{"compound": "trigonal CaPd₆Sb₆Sr₂Ti₃", "space_group": "P3m1", "method": "r2SCAN", "formation energy from the elements [eV/atom]": -0.83}